Simulation summary

Calculations on the reaction Al(NMe3)2* + 3 F* → AlF3(NMe3)2(g) at the added Al atom (originally bonded to 5 F) on α-AlF3(01-12) with a single AlF3 ad-unit (surface unit cell of 1.92 nm²) with RPBE//r²SCAN+rVV10 (remark: not checked against measurements; a state may be metastable) yield a desorption energy of the etching product of 0.41 eV.

Calculations on the reaction Zr(OCH3)* + 3 F* → Zr vacancy + ZrF3(OCH3)(g) at a top Zr atom (originally bonded to 6 F) on β-phase ZrF4(-111) (surface unit cell of 1.80 nm²) with RPBE//r²SCAN+rVV10 (remark: not checked against measurements) yield a desorption energy of the etching product of 0.74 eV.

With RPBE//r²SCAN+rVV10, we obtain for the reaction GaCl3(NH3)2* + 3 H* (on O) → Ga vacancy holding 3 H + GaCl3(NH3)2(g) at a top Ga atom (originally bonded to 3 O) on bare β-Ga2O3(010) (1.37 nm² cell) (remark: not checked against measurements; a state may be metastable; the surface is metastable, as it has a lower form) a desorption energy of the etching product of 1.24 eV.

With r²SCAN+rVV10, we obtain for the reaction Hf(HCOO)3* + Cl* → Hf vacancy + HfCl(HCOO)3(g) at a top Hf atom (originally bonded to 4 O and 3 Cl) on chlorinated monoclinic HfO2(-111), with 9.2 Cl per nm² (1.31 nm² cell) (remark: not checked against measurements; includes the strain of a crowded layer; may include a rearrangement of the surface) a desorption energy of the etching product of 3.31 eV.

With ωB97M-V//r²SCAN+rVV10, we obtain for the reaction AlCl3(PMe3)2* + 3 H* (on O) → Al vacancy holding 3 H + AlCl3(PMe3)2(g) at a top Al atom (originally bonded to 3 O) on bare amorphous Al2O3 surface (surface unit cell of 1.11 nm²) (remark: not checked against measurements; a state may be metastable; one patch of a glass that a learned potential made) a desorption energy of the etching product of 1.84 eV.

With RPBE//r²SCAN+rVV10, we obtain for the reaction Hf(NH3)2* + 4 F* → Hf vacancy + HfF4(NH3)2(g) at a top Hf atom (originally bonded to 6 F) on HfF4(100) (1.52 nm² cell) (remark: not checked against measurements) a desorption energy of the etching product of 0.81 eV.

Calculations on the reaction HfBr3* + F* → Hf vacancy + HfFBr3(g) at a top Hf atom (originally bonded to 6 F) on glassy HfF4 (surface unit cell of 1.39 nm²) with ωB97M-V//r²SCAN+rVV10 (remark: not checked against measurements; a state may be metastable; one site of one small amorphous model) yield a desorption energy of the etching product of 2.77 eV.

Calculations on the reaction Zr(CH3)2* + 2 F* → Zr vacancy + ZrF2(CH3)2(g) at a top Zr atom (originally bonded to already come out onto the surface, 6.4 Å from its site, and has 6 F) on fluorinated (-111) facet of m-ZrO2 carrying 18.0 F per square nanometre (reconstructed surface, 1.33 nm² cell) with HSE06-D3(BJ)//r²SCAN+rVV10 (remark: not checked against measurements; includes a rearrangement of the surface; the surface has many rebuilt forms, and lower ones may exist; the surface is metastable, as it has a lower form) yield a desorption energy of the etching product of 2.14 eV.

Calculations on the reaction InCl3(TMEDA)* + 3 H* (on O) → In vacancy holding 3 H + InCl3(TMEDA)(g) (TMEDA = tetramethylethylenediamine) at a top In atom (originally bonded to 5 O) on clean (111) surface of bixbyite In2O3 (surface unit cell of 1.78 nm²) with HSE06-D3(BJ)//r²SCAN+rVV10 (remark: not checked against measurements; a state may be metastable; the last uptake includes an O atom's return to its site) yield a desorption energy of the etching product of 3.12 eV.

Calculations on the reaction Ni(py)* + 2 Cl* → NiCl2(py)(g) (py = pyridine) at the added Ni atom (originally bonded to 4 Cl) on NiCl2(10-14) plus one NiCl2 unit (surface unit cell of 1.44 nm²) with r²SCAN+rVV10 (remark: not checked against measurements) yield a desorption energy of the etching product of 2.11 eV.

Calculations on the reaction Zn(HCOO)* + F* → Zn vacancy + ZnF(HCOO)(g) at a top Zn atom (originally bonded to 5 F) on ZnF2(110) surface (surface unit cell of 1.65 nm²) with ωB97M-V//r²SCAN+rVV10 (remark: not checked against measurements) yield a desorption energy of the etching product of 4.29 eV.

With HSE06-D3(BJ)//r²SCAN+rVV10, we obtain for the reaction Ni(hfac)2* + 2 H* (on O) → Ni vacancy holding 2 H + Ni(hfac)2(g) at a top Ni atom (originally bonded to 5 O) on clean NiO(100) (surface unit cell of 1.38 nm²) (remark: not checked against measurements; a structure isn't fully relaxed; another spin state is close in energy; crowded by its periodic images) a desorption energy of the etching product of 2.99 eV.

Calculations on the reaction Zn(TMEDA)* + 2 F* → Zn vacancy + ZnF2(TMEDA)(g) (TMEDA = tetramethylethylenediamine) at a top Zn atom (originally bonded to 4 F and 1 O) on fluorine-passivated wurtzite ZnO(10-10) with 11.9 fluorine atoms per nm² (surface unit cell of 1.34 nm²) with ωB97M-V//r²SCAN+rVV10 (remark: not checked against measurements; a state may be metastable; the surface is metastable, as it has a lower form) yield a desorption energy of the etching product of 2.96 eV.

Calculations on the reaction La(OCH3)2* + F* → La vacancy + LaF(OCH3)2(g) at a top La atom (originally bonded to 9 F) on LaF3(0001) surface (surface unit cell of 1.33 nm²) with RPBE//r²SCAN+rVV10 (remark: not checked against measurements) yield a desorption energy of the etching product of 2.84 eV.

Calculations on the reaction Ga(hfac)2* + F* → Ga vacancy + GaF(hfac)2(g) at a top Ga atom (originally bonded to 5 F) on fivefold-coordinated site on GaF3(01-12) (surface unit cell of 2.01 nm²) with rev-vdW-DF2//r²SCAN+rVV10 (remark: not checked against measurements; a state may be metastable) yield a desorption energy of the etching product of 2.67 eV.

With ωB97M-V//r²SCAN+rVV10, we obtain for the reaction Y(C2H5)* + 2 F* → Y vacancy + YF2(C2H5)(g) at a top Y atom (originally bonded to 8 F) on YF3(010) surface (surface unit cell of 1.66 nm²) (remark: not checked against measurements) a desorption energy of the etching product of 6.48 eV.